First-principles data

LDA run on Ti2IrPtCu2Al2 in P-4m2, neutral Pt vacancy, 32-atom cell finished: mean density of states in a window of roughly ±0.4 eV centred on EF = 0.607 states/eV per atom